Computed values

crystal & space group & method & cell volume per atom [A^3/atom] \\
\hline
ordered W₀.₅Mo₀.₅O₃ & P6̄ & r2SCAN+rVV10 & 15.0 \\
Al1 As2 Au1 Ga2 Te2 & P4̄m2 & r2SCAN+rVV10 & 26.0 \\
In14 La16 O48 Ru1 Sn1 & P1 & r2SCANh & 13.9 \\
Co1 Te3 & Pnnm & r2SCAN & 24.6 \\
Ag1 Cd1 Hg2 In1 S4 Te1 & C222₁ & r2SCAN+rVV10 & 26.6 \\
Ca1 Mo2 O12 P2 Si1 & C2/c & rev-vdW-DF2 & 13.6 \\
B3 Be12 C9 Ge1 N3 Si8 & P31m & r2SCAN & 8.8 \\
Ge3 Ni11 Si3 & Pmn2₁ & r2SCAN & 11.4 \\
As2 Mg1 O6 & P3̄1m & r2SCAN+rVV10 & 9.9 \\
Ru1 Sn1 Ti2 & F4̄3m & r2SCAN & 16.4 \\
Ba1 Ir2 S4 & P2₁/m & r2SCAN & 22.5 \\
Fe6 Ga1 Ge1 & Fm3̄m & r2SCAN & 12.1 \\